Within LAK on r2SCAN geometries, an O atom (bonded to 1 In, 1 Ga and 1 Zn; 2.72 Å from the defect) at interstitial H (charge -1; as a hydroxyl; nearest metals Zn at 2.5 Å, In at 2.7 Å, In at 2.7 Å, Zn at 3.1 Å and In at 3.3 Å) in amorphous InGaZnO$_4$ with a low mass density of 5.24 g cm⁻³ (remark: such values missed their lab check; a learned potential made the glass; it may ionize in a larger cell; metals trap two of the electrons, and in HSE06 such forms are almost never as stable as charge +1; includes a lasting rearrangement of the glass) is found to have a ¹⁷O NMR quadrupolar coupling parameter C_Q of -4.86 MHz.